{"compound": "Cl at the coincidence interface of Mo(110) with β-Si3N4(0001)", "system": "substituting for Mo on the interface plane, one solute atom per 1.05 nm², matched at 15:2 surface cells, rotated by 19.5°, Si3N4 strained by 3.6% and 1.5%", "method": "r2SCAN meta-GGA", "remark": "not checked against measurements; an idealized interface, with no sites tried inside the Si3N4; a lower structure may exist; a lower, rearranged form isn't counted; the solute relaxes over 1 Å off that site", "segregation energy from a substitutional site in bulk Mo (negative if bound) [eV]": -2.93}